First-principles data

(001)-oriented polar orthorhombic Hf$_{0.5}$Zr$_{0.5}$O$_{2}$ (space group Pca2_1) between short-circuited (0001)-oriented ruthenium electrodes, 8 cation planes thick, ordered alloy, hcp Ru strained to fit the film, abrupt single-domain model, polarization counted from cubic fluorite, polarized from bottom to top, with one O vacancy in the outermost layer at the bottom interface, one per 79 Å², neutral cell, planes counted from the interface that the polarization points away from; r²SCAN+rVV10 (remark: not checked against measurements; the electrode is strained by up to 5.9%); defect-induced band shift in cation layer 7 with respect to the Fermi level -0.03 eV; defect-induced band shift in cation layer 8 with respect to the Fermi level 0.00 eV